DFT results

With HSE06, we obtain for chalcopyrite BeCN2 (#122) a calculated bandgap energy of 5.19 eV.